Simulation summary

C2 S1 Sb1 Zr4 (space group P-6m2), neutral Zr-site vacancy (VZr) (site 2 of 2), 32-atom cell, μi = μi(pure element) by DFT-HSE06 (remark: doubtful: it includes the strain energy of another functional's geometry) → defect formation energy 4.39 eV